Simulation summary

| Crystal | System | Functional | Result |
|---|---|---|---|
| cobalt metal (Co) | film, in (111) orientation,, t ≈ 14 Å, outermost Co atoms replaced with Pt | PW91 | density of states within about 0.2 eV of the Fermi level 1.041 states/eV per atom; spin polarisation near the Fermi level -68.79 %; largest spin moment on one atom 1.830 μB |
| Zr3Al | (0001) film, about 10 Å thick | optB88-vdW | density of states within about 0.2 eV of the Fermi level 1.496 states/eV per atom |